With LDA (VWN), we obtain for YCoSi (P4/nmm) a magnetic moment of 0.00 μB per atom.
With CAM-B3LYP, we obtain for Ni2CuAgC8N8 (Amm2) a magnetic moment of 0.00 μB per atom.
With HSEsol, we obtain for Fe₂Co₃Si (P3̄m1) a magnetic moment of 1.83 μB per atom.
With EV93, we obtain for AlB2-type manganese diboride (+1.5% [11̄00] uniaxial strain, lateral dimensions fixed) a magnetic moment of 0.00 μB per atom. Experiment gives unstrained MnB2 (P6/mmm) a saturation moment per atom of 0.19 μB (per Mn atom, corrected for Mn3B4 impurity).
Calculations on VPtTe4 (P-3m1) with rVV10 yield a magnetic moment of 0.26 μB per atom.
Calculations on SnVAsO6 (P312) with PBEsol (remark: not the ground state) yield a magnetic moment of 0.20 μB per atom.
With r2SCAN, we obtain for Ti₄NbCo (P4/mmm) (shear strain of +4.5% between the [001] and [100] directions) a magnetic moment of 0.08 μB per atom.
Calculations on FeIn3 (P42/mnm) (on the lattice of RuIn3) with LDA yield a magnetic moment of 0.43 μB per atom.
Calculations on Mn₂N (dimanganese nitride) (Pnnm) with r2SCAN+SOC yield a magnetic moment of 1.68 μB per atom.
Calculations on ScIrFeGa (F4̄3m) with r2SCAN+SOC yield a magnetic moment of 0.54 μB per atom.
With r2SCAN+rVV10, we obtain for La₂FeAlO₆ (I4/m) ((001) biaxial strain, ε = +1.5%) (remark: not the ground state) a magnetic moment of 0.50 μB per atom.
With AM05, we obtain for Co₂PtNi (I4/mmm) (-3% (100) biaxial strain, out-of-plane dimension fixed) a magnetic moment of 1.11 μB per atom.
Calculations on VTlF3 (Pm-3m) with TPSSh yield a magnetic moment of 0.00 μB per atom.
With rVV10, we obtain for ScVO₂Cl₂ (Pmm2) a magnetic moment of 0.33 μB per atom.
Calculations on MnRh₂Al₃ (P4/mmm) (+1.5% (001) biaxial strain, out-of-plane dimension fixed) with r2SCAN yield a magnetic moment of 0.46 μB per atom.
Calculations on Mn₃CoNi₂ (P4/mmm) with PBEsol yield a magnetic moment of 2.19 μB per atom.